{"formula": "KIn2CSb", "sg": "P4mm, no. 99", "case": "-1.5% isotropic strain within the (001) plane", "xc": "MACE-MPA-0 (machine-learned potential)", "volume per atom [Å^3/atom]": 29}
{"formula": "CdSnBr6", "sg": "R3", "xc": "PBE+D3(BJ)", "static dielectric constant κ": 8}
{"formula": "OsTeSe", "sg": "Pmn21, no. 31", "xc": "MACE-MPA-0 (machine-learned potential)", "heat of formation [eV per atom]": -0.1}
{"formula": "SrBeO2", "sg": "Cmcm", "xc": "r²SCAN+D4", "directionally averaged hole effective mass (harmonic mean) [m₀]": 1.367}
{"formula": "TiMoS4", "sg": "P-6m2, no. 187", "xc": "vdW-DF2", "volume per atom [Å^3/atom]": 21}
{"formula": "MoSeTe", "sg": "R3m, no. 160", "xc": "PBE+D3(BJ)", "directionally averaged hole effective mass (harmonic mean) [m₀]": 1.061, "polycrystalline shear modulus in the Voigt-Reuss-Hill approximation [GPa]": 37.34, "VRH Young's modulus [GPa]": 90.91, "c11 [GPa]": 158.7, "c12 [GPa]": 37.03}
{"formula": "Fe3CoNi2", "sg": "Pmmm, no. 47", "case": "pressurized to 7.5 GPa", "xc": "DFT (PBEsol)", "magnetic moment per atom [Bohr magnetons per atom]": 1.7}
{"formula": "MnCoAsBr", "sg": "P3m1, no. 156", "case": "pressurized to 4 GPa", "xc": "DFT (PBEsol)", "density of states N(E) averaged over approximately EF ± 0.2 eV [states/eV per atom]": 0.691, "mean carrier speed at the Fermi energy [10⁵ m/s]": 2.342, "DOS spin polarization near EF [%]": -22.23, "largest atomic spin magnetic moment [Bohr magnetons]": 2.806}
{"formula": "cubic perovskite BaRuO3", "sg": "Pm-3m, no. 221", "case": "[110]–[001] shear strain: +0.75%", "xc": "MACE-MPA-0 (machine-learned potential)", "strain energy per atom [meV atom⁻¹]": 0.172, "τ [GPa]": 0.558}
{"formula": "Ag2PbSi", "sg": "P63/mmc, no. 194", "xc": "revPBE", "heat of formation [eV per atom]": 0.5}
{"formula": "YCl3", "sg": "P63/m, no. 176", "case": "uniaxial strain ε = -1.6% along [0001]", "xc": "DFT (r2SCAN)", "a-axis length [angstrom]": 7.599, "c [angstrom]": 3.892, "ρ [g/cc]": 3.332, "mean nearest-neighbour distance [angstrom]": 2.747, "shortest Y–neighbor distance in the first coordination shell [angstrom]": 2.747, "longest Y bond length in the first coordination shell [angstrom]": 3.056, "observed": "unstrained YCl3 (monoclinic, C2/m): density 2.61 g/cm³ (298 K, X-ray density)"}
{"formula": "La2MoN2O2", "sg": "P-6m2, no. 187", "xc": "MACE-MPA-0 (machine-learned potential)", "c11 [GPa]": 188.9, "c12 [GPa]": 162.4, "c13 [GPa]": 61.81, "c33 [GPa]": 250.3, "c44 [GPa]": -628.5}
{"formula": "K2SbNbO6", "sg": "P4/mmm, no. 123", "xc": "SevenNet-0 (machine-learned potential)", "volume per atom [Å^3/atom]": 13}
{"formula": "HfZrO4", "sg": "P-4m2, no. 115", "case": "+1.6% isotropic strain within the (001) plane", "xc": "HSE06+D3(BJ)", "computed bandgap energy [eV]": 5.7}
{"formula": "MgPb4S3Se2", "sg": "Cm", "case": "+4.5% shear strain between [001] and [010]", "xc": "mBJ", "CBM effective mass [m₀]": 0.28}
{"formula": "MnGe", "sg": "P213, no. 198", "xc": "DFT-LDA", "remark": "doubtful", "density of states N(E) averaged over approximately EF ± 0.2 eV [states/eV per atom]": 0.424, "DOS spin polarization near EF [%]": -36.77}